Within r²SCAN, Ni2HgGe (Fm-3m) is found to have a cell volume per atom of 14.0 A^3/atom.
orthorhombic MgN2Si (+1.6% equibiaxial strain in (001)) was studied in GGA-PBE, where its cell volume per atom equals 11.1 A^3/atom.
AlAs3In2 (C222) was studied in PET-OMAD-S+D3(BJ) (machine-learned potential), where its G_H equals 26.55 GPa, its polycrystalline Young's modulus (Hill) equals 69.79 GPa, its highest zone-center phonon frequency of the computed cell equals 346.2 cm-1 and its relative energy vs. I-4m2 ordering equals -3.694 meV per atom.
Within GGA-PBEsol, FeCo2NiB4 (Pm) is found to have a heat of formation of -0.43 eV atom⁻¹.